With r2SCAN with HSE06's shift, we obtain for amorphous Ge₂₇As₂₂Te₂₄Se₂₇ (remark: a learned potential made the glass; this method failed a lab check: Tauc gap, between like materials) a calculated optical gap E_opt from Tauc extrapolation of 0.912 eV.